Within rev-vdW-DF2//r2SCAN+rVV10, the etch step (*Si)GeI3 + HF(g) → *SiH + GeI3F(g) (HF breaking the last Ge-Si back bond) on Si(111), with one H on each top Si atom (1.15 nm² cell) (remark: r2SCAN+rVV10 missed its lab check on barriers) is found to have an activation barrier (from the adsorbed state) of 2.19 eV, a transition-state energy (relative to the separated reactants) of 1.95 eV and a reverse barrier (from the adsorbed products) of 1.98 eV.
Within RPBE//r2SCAN+rVV10, the reaction Hf-N-H* + WF6 → Hf-N-WF5* + HF (next cycle's ligand exchange; following N-H* + HfCl4 → N-HfCl3* + HCl and then N-HfCl3* + NH3 → N-HfCl2(NH2)* + HCl and then N-HfCl2(NH2)* + NH3 → N-HfCl(NH2)2* + HCl and then N-HfCl(NH2)2* + NH3 → N-Hf(NH2)3* + HCl; the grafted Hf is bonded to one N and two NH2 of the surface) on β-Si3N4(0001) with 6.0 NH2 and 6.0 NH per nm² (1.50 nm² cell) (remark: r2SCAN+rVV10 missed its lab check on barriers; other bonds change too) is found to have an activation barrier (from an intermediate) of 0.66 eV, a transition-state energy (relative to the separated reactants) of -0.07 eV and a reverse barrier (from an intermediate) of 1.01 eV.
Within HSE06-D3(BJ)//r2SCAN+rVV10 with a ωB97M-V cluster correction, the etch step (*O)SiCl3 + HCl(g) + H2O(g) → *OH + H2O(g) + SiCl4(g) (HCl breaking the last Si-O back bond, with H2O as the proton's relay; once the site has reacted with 2 HCl) on amorphous SiO2 with 4.1 OH per nm² (at the Si that starts bonded to O at 1.61, Cl at 2.01, Cl at 2.03 and Cl at 2.04 Å, whose 1.61 Å bond breaks, 1.45 nm² cell) (remark: r2SCAN+rVV10 missed its lab check on barriers; a proton is already shared or passed in the adsorbed state; one patch of a glass that a learned potential made; one site of one small amorphous model; the surface is metastable, as it has a lower form) is found to have an activation barrier (from the adsorbed state) of 1.23 eV and an overall barrier (largest rise from any state to a later one, desorption included) of 1.30 eV.
The etch step (*Ge)2SiCl2 + HCl(g) → (*Ge)SiCl3 + *GeH (HCl breaking the Si-Ge back bond; once the site has reacted with 1 HCl) on (2×1) Si0.5Ge0.5(100) with one chlorine atom chemisorbed on each atom of the surface dimers (1.22 nm² slab cell, reaction at the Si with starting bonds of 2.05 and 2.07 Å to Cl and 2.40 and 2.41 Å to Ge, of which the 2.41 Å one is cleaved) was studied in rev-vdW-DF2//r2SCAN+rVV10 (remark: r2SCAN+rVV10 missed its lab check on barriers; includes the strain of a crowded layer; one random arrangement of the alloy), where its activation barrier (from the adsorbed state) equals 1.38 eV, its transition-state energy (relative to the separated reactants) equals 1.21 eV and its overall barrier (largest rise from any state to a later one) equals 1.38 eV.